Calculated properties

crystal, symmetry, case, theory, CO adsorption energy (HSE06) [eV]
(100)-oriented GeSiO4 surface, I-4, -, the study of adsorption in HSE06 (starting from r2SCAN's structures), -0.13
(100)-oriented Mg2Sn2As3P surface, C2, -, the study of adsorption in HSE06 (starting from r2SCAN+rVV10's structures), -0.29
(100)-oriented Pd3Sn2 surface, Ibam, -, the study of adsorption in HSE06 (starting from r2SCAN's structures), -1.575
(110)-oriented chalcopyrite lithium gallium ditelluride surface, -, -, the study of adsorption in HSE06 (starting from r2SCAN's structures), -0.30
(102)-oriented BiZn2VO6 surface, P-1, -, the study of adsorption in HSE06 (starting from r2SCAN's structures), -0.23
Li2TlBr5, Cm, (010) surface, the study of adsorption in HSE06 (starting from r2SCAN+rVV10's structures), -0.26
(110)-oriented chalcopyrite BeSnP2 surface, -, -, the study of adsorption in HSE06 (starting from r2SCAN's structures), -0.58
(001)-oriented stannite copper cadmium germanium selenide surface, I-42m, -, the study of adsorption in HSE06 (starting from r2SCAN's structures), -0.40